Simulation summary

Task: estimate the HSE result for Ga₃B₂NP₄ [R3m] (+6.75% shear strain between [0001] and [11-20]).
Answer: calculated band gap 0.5 eV

Task: estimate the HSE06@PBE result for MgTe [P6₃/mmc].
Answer: calculated band gap 1.3 eV
Measurements on MgTe (zincblende, F-43m) find a band gap of 3.4 eV (direct, low temperature).